[r2SCAN] Zr on the Hf sublattice at the (011) twin boundary of monoclinic HfO2, substituting for Hf 2.2 Å from the boundary plane, charge 0, one solute atom per 1.13 nm² (remark: not checked against measurements): ΔE_seg from a substitutional site in bulk HfO2 (negative = attractive) = -0.08 eV
[LAK on r2SCAN geometries] a-InGaZnO (In:Ga:Zn = 2:3:1), O atom (bonded to 1 In, 2 Ga and 1 Zn; 3.56 Å from the defect) at interstitial H (charge -1; as a hydroxyl; nearest metals Ga at 2.5 Å, In at 2.7 Å, Ga at 2.9 Å, In at 2.9 Å and Ga at 3.1 Å) (remark: such values missed their lab check; a learned potential made the glass; metals trap two of the electrons, and in HSE06 such forms are almost never as stable as charge +1): C_Q(¹⁷O) = -2.91 MHz
[r2SCAN on r2SCAN+rVV10 geometries] clean Si-Co-Si trilayer-terminated CoSi2(111), Cl atom (bonded to Si and Co of the surface) of reacted MoOCl4 (split into Cl2MoO (on Co and Si), Cl (on Si) and Cl (on Co and Si)), coverage 0.91 per nm² (remark: other products may be lower): net Bader charge of the chlorine atom in the ground state = -0.66 e, Bader charge of Cl with the core hole (hole charge included) = -0.09 e, Bader electrons gained by the adsorbate upon core-hole creation (overestimates the charge transfer) = 0.53
[r2SCAN+rVV10] clean (111) surface of rhodium, band of the skeletal bend at Mo bonded to five F and three Rh (mixed with the skeletal bend at Rh bonded to F and 9 Rh; skeletal bend at Rh bonded to F, Mo and 9 Rh; the lower in wavenumber of 2 such; one mode per cell) at the reacting site after the step MoF6 → MoF5* + F*, 1.0 nm² cell (remark: the product may have lower forms): fraction of the band's vibrational character from the assigned motion = 56 %
[r2SCAN ΔSCF on r2SCAN+rVV10 geometries] (-111) face of monoclinic-phase ZrO2 hydroxylated to 2.3 terminal and 2.3 bridging OH nm⁻² with 2.3 coadsorbed H2O nm⁻², C atom (in C2H5Zn; bonded to 3 H and C) of the adsorbed product of the step O-H* + ZnEt2 → O-ZnEt* + C2H6, coverage 0.75 per nm² (remark: its lab check passed, but had no case like this; the product may have lower forms): C 1s BE (vs. E_vac of the adsorbate-free surface, one-point calibration to experiment) = 289.42 eV
[rev-vdW-DF2//r2SCAN+rVV10] MgF2(110), reaction Mg* + THF(g) → Mg(THF)* at a top Mg atom (originally bonded to 5 F), 1.58 nm² cell (remark: not checked against measurements): reaction energy of ligand uptake = -1.25 eV
[rev-vdW-DF2] Si(100)-(2×1), with one H on each dimer atom, band of the umbrella of CH3 bonded to C (4 modes per cell) at the reacting site after the step Si-H* + Ir(acac)3 → Si-Ir(acac)2* + Hacac, 1.2 nm² cell (remark: the product may have lower forms): intensity-weighted mean harmonic frequency = 1342 cm-1
[r2SCAN] NiAl (CsCl prototype), Σ3 (112)[1-10] symmetric tilt grain boundary, Mo on Ni site, one solute atom per 0.80 nm² (remark: not checked against measurements): E_seg^FS (substitutional in bulk NiAl → lowest-energy site on either fracture surface, negative = bound) = -0.21 eV
[HSE06 (partly with r2SCAN force constants) + T-matrix and Boltzmann transport] β-silicon carbide, substitutional tin on the carbon site, charge +3, 3 unpaired electrons, no free-carrier scattering (remark: the same calculation in r2SCAN missed its lab check on dopants that give free carriers; the defect's scattering is probably a little low; leaves out scattering by the defect's spin or reorientation; may not be converged in the phonon mesh; from a small supercell, whose images affect the defect strongly): n_defect for a 10% reduction in κ_L at room temperature = 2.6e+18 cm⁻³, n_defect for a 50% reduction in κ_L at room temperature = 3.8e+19 cm⁻³
[HSE06 ΔSCF on r2SCAN+rVV10 geometries] hydroxylated α-cristobalite SiO2(101) (single silanols, 4.9 OH/nm²), surface O atom (bonded to Si, and to W of the adsorbate; 0.4 Å below the adsorbate-free surface's top heavy atom) beside the adsorbed product of the step O-WCl3(OH)* + H2O → O-WCl2(OH)2* + HCl (earlier: WCl5 binds at O-H and loses Cl as HCl, then H2O replaces the grafted group's Cl with OH, releasing HCl), coverage 0.61 per nm² (remark: its lab check passed, but had no case like this; the product may have lower forms): O 1s BE (vs. E_vac of the adsorbate-free surface, one-point calibration to experiment) = 537.52 eV, ΔE_B(O 1s) relative to the substrate line = -0.43 eV
[r2SCAN] glassy Ga2O3, O atom (neighbours Ga at 1.82 Å (which has 4 O), Ga at 1.94 Å (5 O), Ga at 1.98 Å (6 O); 2.28 Å from the defect) at an O vacancy (charge +2; the missing O was bonded to 3 Ga; nearest metals Ga at 2.1 Å, Ga at 2.1 Å, Ga at 2.2 Å, Ga at 3.1 Å and Ga at 3.1 Å) (remark: such values missed their lab check; a learned potential made the glass): C_Q(¹⁷O) = 3.70 MHz, asymmetry parameter of the nuclear quadrupole interaction = 0.58
[r2SCAN] amorphous Ga-Zn-O with Ga:Zn = 2:1, O vacancy holding two H (charge +2) (remark: not checked against measurements; a learned potential made the glass; with the core hole its sign may differ; some sites include a lasting rearrangement of the glass): O 1s initial-state core-level shift, 1σ across 8 sites, per-site mean over non-hydroxyl O within 4 Å of the defect, relative to the same atoms without the defect = 0.10 eV
[RPBE//r2SCAN+rVV10] originally adsorbate-free diamond(100) with rows of non-buckled dimers in 2×1 order, with 19.8 Cl nm⁻² added by adsorption, reaction HCl(g) → Cl(surface) + 1/2 H2(g), 1.01 nm² cell (remark: r2SCAN+rVV10 missed its lab check on metals; a rebuilt layer, which a real surface needn't reach; r2SCAN+rVV10's magnetism here may be an artefact): mean reaction energy between zero coverage and this coverage = 0.67 eV
[r2SCAN] amorphous In-Zn-O with In:Zn = 1:5, Zn atom (bonded to 4 O; 3.64 Å from the defect) at interstitial H (charge -1; as a hydroxyl; nearest metals Zn at 2.4 Å, Zn at 2.4 Å, Zn at 2.6 Å, Zn at 2.8 Å and In at 2.9 Å) (remark: not checked against measurements; a learned potential made the glass; it may ionize in a larger cell; metals trap two of the electrons, and in HSE06 such forms are almost never as stable as charge +1; without the cell's charged background, about 0.2 eV higher per unit of positive charge; with the core hole its sign may differ): initial-state Zn 1s core-level shift (CLS) from the mean Zn binding energy in the defect-free film = -0.32 eV, change in the atom's initial-state Zn 1s binding energy on introducing the defect = -0.02 eV
[PBEsol on rescaled r2SCAN geometries] tantalum nitride in P-6m2, #187, freestanding 3.03 nm (0001) film, 21 atomic layers, both faces Ta-terminated, 300 K, current along [11-20] (remark: not checked against measurements; functionals differ widely on its moments): width-normalized ballistic conductance = 9.59 G₀/nm, area-specific ballistic conductance G_bal/A = 0.246 ×10¹⁵ S/m², ballistic conductance per unit area normalised by its bulk value = 5.31, fraction of bulk conductivity at the same constant scattering time = 4.89
[HSE06] MgO in Fm-3m, Pb on Mg's site, charge +1, spin 1/2, about Oh symmetry, nucleus: Mg with 6 O at 2.03 to 2.11 Å, 4.27 Å from the atom with the most spin, mean of 6 alike: C_Q(²⁵Mg) = -3.66 MHz, nuclear quadrupole coupling asymmetry η = 0.00, Voronoi spin population of the atom = 0.007 electrons, site-projected net spin of s character (PAW sphere) = 0.002 electrons, N_p↑ − N_p↓ in the atom's PAW sphere = 0.002 electrons, atomic d spin population ρ_d (PAW sphere) = 0.001 electrons
[r2SCAN+rVV10] Nb2O5 with an amorphous structure, one H2O molecule, at one cell's lowest site, centred 2.34 Å from the nearest atom of the undisturbed glass, closest contact H to O 1.72 Å, at rest (remark: a learned potential made the glass; for the intact gas, which may also react with the glass): guest harm. vib. freq. (7th highest, glass fixed) = 450 cm-1, guest harm. vib. freq. (8th highest, glass fixed) = 220 cm-1, guest harm. vib. freq. (9th highest, glass fixed) = 140 cm-1
[r2SCAN ΔSCF on r2SCAN+rVV10 geometries] O-covered Ir(111) (0.25 ML, fcc sites, 2×2), C atom (bonded to H and C, and to 2 Ir of the surface) of intact adsorbed C2H2, coverage 0.98 per nm² (remark: not checked against measurements; a bond of the surface opens): C 1s CLS (ref. C bonded to H and C in gaseous C2H2, work function of the adsorbate-free surface added) = -2.29 eV, initial-state part of the C 1s shift (relative to C bonded to H and C in gaseous C2H2, after adding the adsorbate-free surface's work function) = 1.91 eV, final-state (screening) part of the C 1s shift (relative to C bonded to H and C in gaseous C2H2, after adding the adsorbate-free surface's work function) = -4.20 eV
[transition-state theory with Eckart tunneling on PW6B95-D3(BJ)//ωB97X-D3(BJ)] the gas-phase protolysis Rh(Me-amd)(CO)2 + HCOOH → Rh(HCOO)(CO)2 + HMe-amd, HMe-amd: N,N'-dimethylacetamidine, Me-amd: N,N'-dimethylacetamidinate (remark: the same calculation in ωB97M-V missed its lab check on rates; overstated, as the saddle lies below the reactants): log10(k_∞/cm³ molecule⁻¹ s⁻¹) at 200 °C = -16.9
[PBEsol] a-InGaZnO4 (6.9 OH/nm²), band of the symmetric Si-Cl stretch of Cl bonded to Si (the 2nd highest in wavenumber of 3 such; one mode per cell) at the reacting site before the step O-H* + O-Si(SiCl3)Cl2* → (O)2Si(SiCl3)Cl* + HCl (earlier: Si2Cl6 binds at O-H and loses Cl as HCl; SiCl3 = trichlorosilyl), 1.2 nm² cell (remark: such values missed their lab check in r2SCAN+rVV10; one small patch, and a learned potential made the glass): wave number (harmonic) = 439 cm-1
[r2SCAN molecular dynamics] initially bare Cu(111), then modified (added H: 6.1 per nm²), recoil ejection of Cu from the surface, kick along the outward normal to the Cu atom, which has 9 Cu-Cu and 2 Cu-H bonds to the surface and lies 0.94 Å below the highest atom, 0.66 nm² cell at 0 K, one trajectory after a recoil of 5.279 eV: potential energy change at 134.28 fs = 4.69 eV, potential energy change at 181.59 fs = 4.66 eV
[HISS] V_Ga near the Al2O3/GaN(0001) interface, 3.4 Å into the GaN from interface 1, the Ga face, (0001), of GaN against Al2O3 (remark: one site in one model; a metastable level in HSE06; the defect moves or rebonds away from this site; includes a wider rearrangement of the stack; the same calculation in HSE06 missed its lab check): (+2/+1) charge transition level above the VBM of GaN = 3.51 eV, (+1/0) charge transition level above the VBM of GaN = 1.30 eV
[LAK on r2SCAN geometries] GaN (P63mc) with Cl on 6.25% of the N sites (2.7×10²¹ cm⁻³), periodic array of neutral dopants, at the undoped r2SCAN lattice, no spin-orbit coupling (remark: not checked against measurements; the structure may be peculiar to so small a cell; the conduction band edge is ill-defined): shift with doping of the lowest-lying state of the split conduction band minimum (CBM) = -1.132 eV, CB-edge spectral weight in the lowest split level = 37 %, ΔE of the second-lowest split CBM level (doped minus undoped) = 0.483 eV, fraction of conduction-band-edge spectral weight in the second lowest of the split levels = 58 %
[r2SCAN-D4//ωB97X-D3(BJ)] gas-phase adduct of Ru(CH2CHCH2)2 with NH3 preceding oxidative addition to form RuH(CH2CHCH2)2(NH2), singlet (remark: not checked against measurements): enthalpy minus the summed enthalpies of the isolated reactants, all at 298 K = -93.6 kJ mol⁻¹